| formula | space group | theory | result |
|---|---|---|---|
| orthorhombic Al₆P₂As₃Sb | Pmm2 | DFT (r2SCAN) | lowest zone-center optical phonon frequency (negative if imaginary) 64.57 1/cm; average lattice thermal conductivity at 300 K 33.57 W/mK; directionally averaged lattice thermal conductivity at 300 K without isotope scattering 33.84 W/mK |
| orthorhombic Mo₂GeSi₃ | Amm2 | DFT (PBEsol) | lowest zone-center optical phonon frequency (negative if imaginary) 175.8 1/cm; total EPC strength λ 0.097; 300 K electron mean free path 32.18 nm |
| orthorhombic PtGe₂ | Pnnm | HSE12s | lowest zone-center optical phonon frequency (negative if imaginary) 75.45 1/cm |
| trigonal Sn₃Pb₂Si₃ | P3m1 | DFT (r2SCAN) | lowest zone-center optical phonon frequency (negative if imaginary) 30.93 1/cm |